## Ta4AuSiC2 (space group P-6m2), (11-20) surface, 6.3 Å film
r2SCAN+D3(BJ) results
surface energy per unit area: 3.0 J/m2

## pyrite-type MgTe₂ (space group Pa3̄, #205), (110) surface, 7.4-Å-thick slab
GGA-PBEsol results
surface energy per unit area: 0.5 J/m2

## Pd₂Al (space group Pnma, #62), (100) surface, 8.1-Å-thick slab
WC results
remark: doubtful: it includes the strain energy of another functional's geometry
surface energy per unit area: 1.9 J/m2

## CaSc₂In₃ (space group P4/mmm, #123), (101) surface, 13.6-Å-thick slab
GGA-PBEsol results
surface energy per unit area: 1.1 J/m2

## ordered W₀.₁Mo₀.₉ (space group P4/mmm, #123), (110) surface, 4.4-Å-thick slab
HSE results
remark: doubtful: it includes the strain energy of another functional's geometry
surface energy per unit area: 3.1 J/m2

## RbMgSbBr₆ (space group P312, #149), (112̄0) surface, 14.1-Å-thick slab
PET-OMat-S (machine-learned potential) results
surface energy per unit area: 0.1 J/m2

## InNiO₃ (space group R3c, #161), (112̄0) surface, 5.2-Å-thick slab
PBEsol+U results
remark: doubtful: it includes the strain energy of another functional's geometry
surface energy per unit area: 1.1 J/m2

## Pt₇SnSb₂ (space group I4/mmm, #139), (100) surface, 4.0-Å-thick slab
HSE results
remark: doubtful: it includes the strain energy of another functional's geometry
surface energy per unit area: 1.3 J/m2

## KAuCl₂ (space group C2/m, #12), (100) surface, 12.2-Å-thick slab
DFT-LDA results
remark: doubtful: it includes the strain energy of another functional's geometry
surface energy per unit area: 0.1 J/m2

## TiPtPdAu (space group I4̄m2, #119), (100) surface, 5.9-Å-thick slab
r²SCAN results
surface energy per unit area: 2.1 J/m2

## BeHgZn2S4 (space group R3m), (11-20) surface, 7.5 Å film
GGA-PBEsol results
surface energy per unit area: 0.3 J/m2

## Cu₂ZnSiS₃Te (space group Cm, #8), (010) surface, 11.3-Å-thick slab
GGA-PBEsol results
surface energy per unit area: 0.5 J/m2

## MgZr₃Ti₂ (space group P4/mmm, #123), (110) surface, 4.3-Å-thick slab
SevenNet-l3i5 (machine-learned potential) results
surface energy per unit area: 1.1 J/m2

## V6Ga2C (space group I4/mmm), (101) surface, 13.2 Å film
DFT-LDA results
remark: doubtful: it includes the strain energy of another functional's geometry
surface energy per unit area: 2.8 J/m2

## MoMn2Ga (space group Fm-3m), (110) surface, 4.1 Å film
r²SCAN results
remark: doubtful
surface energy per unit area: 1.7 J/m2

## Ta2NbO6 (space group P42/mnm), (001) surface, 13.0 Å film
r2SCAN+D3(BJ) results
surface energy per unit area: 2.1 J/m2

## BaYBi (space group I4/mmm, #139), (100) surface, 7.3-Å-thick slab
GAM results
remark: doubtful: it includes the strain energy of another functional's geometry
surface energy per unit area: 0.6 J/m2

## Sc₂Rh₆B (space group Fm3̄m, #225), (111) surface, 4.6-Å-thick slab
r2SCAN+SOC results
remark: doubtful: it includes the strain energy of another functional's geometry
surface energy per unit area: 2.2 J/m2

## NiAgCu₂ (space group R3m, #160), (112̄0) surface, 7.9-Å-thick slab
MACE-MPA-0 (machine-learned potential) results
surface energy per unit area: 1.2 J/m2

## ordered In₀.₄Ga₀.₆Sb (space group I4̄m2, #119), (100) surface, 6.7-Å-thick slab
PET-MAD-S 1.6 (machine-learned potential) results
surface energy per unit area: 0.5 J/m2

## La2Au6Al (space group P-3m1), (11-20) surface, 9.4 Å film
HSE12 results
remark: doubtful: it includes the strain energy of another functional's geometry
surface energy per unit area: 0.9 J/m2

## Co4Cu (space group I4/m), (100) surface, 8.2 Å film
HSE results
remark: doubtful: it includes the strain energy of another functional's geometry
surface energy per unit area: 1.7 J/m2

## Sr₂Pt₂In (space group C2/c, #15), (010) surface, 11.9-Å-thick slab
HSE results
remark: doubtful: it includes the strain energy of another functional's geometry
surface energy per unit area: 0.9 J/m2

## ordered Cd₀.₄Zn₀.₆S₀.₄Se₀.₆ (space group R3m, #160), (112̄0) surface, 6.0-Å-thick slab
r2SCAN+D4 results
surface energy per unit area: 0.5 J/m2